Compound & Symmetry & Case & Functional & Remark & E_f [eV atom⁻¹] \\
\hline
SnCdS2 & P-3m1, trigonal & - & TM & - & -0.49 \\
scheelite LuNbO4 & I41/a & - & MACE-MPA-0+D3(BJ) (machine-learned potential) & - & -3.34 \\
Ta3Ti2CN4 & P3m1, trigonal & - & PBEsol & - & -1.20 \\
Sc2NaCuO4 & R-3m, rhombohedral & m/n superlattice, m = 2, n = 2 & PBEsol & - & -2.56 \\
B4P2AsSb & R3m & - & r2SCAN & - & -0.08 \\
Ba3Y & P4/mmm, tetragonal & - & LDA & - & 0.15 \\
HfRuIrAl & F-43m, cubic & - & HSE06 & - & -1.19 \\
ordered BaS0.25Se0.75 & Cmmm, orthorhombic & - & LDA & doubtful: it includes the strain energy of another functional's geometry & -2.11 \\